Formula, Symmetry, Case, experimental value, Functional, Remark, Result
MgPbAsP, I212121, -, -, AK13, doubtful, mean electronic relative permittivity 10.12; long-wavelength refractive index (mean over directions) 3.180
high-pressure clinoenstatite (MgSiO3), C2/c, biaxially strained by -2.25% in the (001) plane, "unstrained MgSiO3 (enstatite, Pbca): band gap = 8.8 eV (300 K, normal-incidence specular reflectance)", r2SCAN meta-GGA, -, theoretical smallest direct gap 5.769 eV
ordered Hg0.5Zn0.5Te, P-4m2, -, -, HSE06 hybrid DFT, -, volume 32 Å³/atom
PbRuTeO6, P312, at 10 GPa, -, CAM-B3LYP, -, theoretical band gap 4.8 eV
ZrTa3Si4Te4, I4mm, biaxially strained by -1.2% in the (001) plane, -, rVV10, -, lowest optical phonon at the zone centre (negative if imaginary) 68.09 cm⁻¹
Ti2Cr2CN, Imma, -, -, GGA-PBEsol, -, volume 10 Å³/atom
FePdPt2, P4/mmm, +1.5% uniaxial strain along [110], -, r2SCAN meta-GGA, -, mean transverse strain -0.491 %
Al5N2As3, I-4m2, cell parameters taken from Ga5N2As3, -, optB88-vdW, -, theoretical smallest direct gap 0.825 eV
Cs2CaTe2, Ibam, -, -, r2SCAN meta-GGA, -, volume 51 Å³/atom
NbCu, P4/mmm, cell parameters taken from NbPt, -, DFT-LDA, -, theoretical band gap 0.0 eV
BP, P63/mmc, -, BP (F-43m): density = 2.9 g/cm³, r2SCAN meta-GGA, -, density 3.369 g/cm³; mean distance to the nearest neighbour 2.176 Å; lattice constant a 3.075 Å; lattice constant c 5.028 Å; shortest distance from B to another atom 2.176 Å
W2MoPt, P4/mmm, -, -, PET-MAD-S 1.6 (machine-learned potential), without LO-TO splitting, highest zone-center phonon 211 cm-1